Calculated properties

With DFT-LDA, we obtain for neutral antisite zinc on the tin sublattice in SnZnSe2 in R3m (28-atom cell, from the pure elements) (remark: doubtful: it includes the strain energy of another functional's geometry) a defect formation energy of 0.0 eV.
Calculations on the (010) facet of baddeleyite-type hafnium oxide (10.3 Å film) with HSE06@PBE yield a theoretical bandgap of 3.3 eV. In experiments on bulk HfO2 (monoclinic, P21/c), the band gap is 5.8 eV.